| Formula | Space group | System | experiment | Method | Result |
|---|---|---|---|---|---|
| fcc nickel(001) surface | - | 8.7 Å film | work function = 5.22 eV ((001) face) | PBEsol | work function 5.06 eV |
| cesium tellurium iodide | Fm-3m | - | band gap = 1.5 eV (indirect) | LDA | computed band gap 1.20 eV |